Calculated properties

DFT-r2SCAN predicts that Y2Pt5Ga4 [Fmmm] has a Re ε_r at 633 nm wavelength of -1.6 and an imaginary part of the relative permittivity at 633 nm of 12. DFT-r2SCAN gives Ba2Pt2Ga [C2/c] a Re ε_r at 633 nm wavelength of -2.7 and an imaginary part of the relative permittivity at 633 nm of 17. DFT-r2SCAN predicts that Ti6Ir7Al16 [Fm-3m] has a Re ε_r at 633 nm wavelength of 0.51 and an imaginary part of the relative permittivity at 633 nm of 28. r2SCAN+rVV10 gives La8As3PTe4 [R-3m] a Re ε_r at 633 nm wavelength of 6.9 and an imaginary part of the relative permittivity at 633 nm of 1.6. DFT-r2SCAN gives Sr3Pd2Au [Cmmm] a Re ε_r at 633 nm wavelength of -5.1 and an imaginary part of the relative permittivity at 633 nm of 15. DFT-r2SCAN predicts that Sr2Pt4Sn3Sb [P-4m2] has a Re ε_r at 633 nm wavelength of -9.3 and an imaginary part of the relative permittivity at 633 nm of 15. DFT-r2SCAN predicts that CaYRh2 [P4/mmm] has a Re ε_r at 633 nm wavelength of -5.5 and an imaginary part of the relative permittivity at 633 nm of 9.6. DFT-r2SCAN gives Ca3CuAl3 [C2/m] a Re ε_r at 633 nm wavelength of -8.5 and an imaginary part of the relative permittivity at 633 nm of 13. DFT-r2SCAN gives MoRu [C2/m] a Re ε_r at 633 nm wavelength of -3.8 and an imaginary part of the relative permittivity at 633 nm of 42. DFT-r2SCAN predicts that Er2Mo2C3 [C2/m] has a Re ε_r at 633 nm wavelength of 4.3 and an imaginary part of the relative permittivity at 633 nm of 14. DFT-r2SCAN gives Ca2Au4InAl3 [P-4m2] a Re ε_r at 633 nm wavelength of -11 and an imaginary part of the relative permittivity at 633 nm of 16. DFT-r2SCAN gives Cu3BSe4 [I-42m] a Re ε_r at 633 nm wavelength of -1.3 and an imaginary part of the relative permittivity at 633 nm of 1.6. DFT-r2SCAN predicts that Sc3Pt [Pnma] has a Re ε_r at 633 nm wavelength of -1.6 and an imaginary part of the relative permittivity at 633 nm of 20. DFT-r2SCAN predicts that HfCrAl6 [P4/mmm] has a Re ε_r at 633 nm wavelength of 0.82 and an imaginary part of the relative permittivity at 633 nm of 27. DFT-r2SCAN predicts that Sc6Zn5Sn [Cmmm] has a Re ε_r at 633 nm wavelength of -0.02 and an imaginary part of the relative permittivity at 633 nm of 22. DFT-r2SCAN predicts that ErTiSi [P4/nmm] has a Re ε_r at 633 nm wavelength of 11 and an imaginary part of the relative permittivity at 633 nm of 19. DFT-r2SCAN predicts that La2Pt6GeB [I4mm] has a Re ε_r at 633 nm wavelength of -4.9 and an imaginary part of the relative permittivity at 633 nm of 22. DFT-r2SCAN predicts that Y2Pd3Au3 [R32] has a Re ε_r at 633 nm wavelength of 4.5 and an imaginary part of the relative permittivity at 633 nm of 20. DFT-r2SCAN gives AgZn5Al4 [C2/m] a Re ε_r at 633 nm wavelength of -28 and an imaginary part of the relative permittivity at 633 nm of 19. DFT-r2SCAN predicts that TiCu5Sn2 [P4/mmm] has a Re ε_r at 633 nm wavelength of -0.33 and an imaginary part of the relative permittivity at 633 nm of 26. DFT-r2SCAN predicts that Ti3PtN [Imma] has a Re ε_r at 633 nm wavelength of 4.2 and an imaginary part of the relative permittivity at 633 nm of 20. DFT-r2SCAN gives TaNb2W [P2/m] a Re ε_r at 633 nm wavelength of -1.3 and an imaginary part of the relative permittivity at 633 nm of 21. DFT-r2SCAN predicts that BaCu5ZnP2 [P4/mmm] has a Re ε_r at 633 nm wavelength of 0.60 and an imaginary part of the relative permittivity at 633 nm of 15. DFT-r2SCAN predicts that CaLa2Cu2 [P4/mbm] has a Re ε_r at 633 nm wavelength of -8.2 and an imaginary part of the relative permittivity at 633 nm of 11.